Simulation summary

| formula | space group | system | theory | result |
|---|---|---|---|---|
| orthorhombic Sr2Ga2O5(1 0 0) | No. 61 | terminated by half a plane of Sr2O2 over Ga, O, O, O, Ga, SrO, SrO, Ga, O, O, O, Ga, Sr2O2 and Ga, from the bulk band edges | r²SCAN | ionisation energy 5.21 eV |
| monoclinic MgH4C4O6(1 1 0) | No. 15 | terminated by H over O, from the bulk band edges | r²SCAN | ionisation energy 7.33 eV |
| orthorhombic Ho3Pt2Ga9 | No. 71 | Ga–Pt exchange defect, charge: 0 | r²SCAN | energy cost of swapping two nearby atoms 0.01 eV |
| hexagonal YAl3C3(10-11) | No. 194 | terminated by half a plane of Y over AlC | r²SCAN | electron work function 3.47 eV |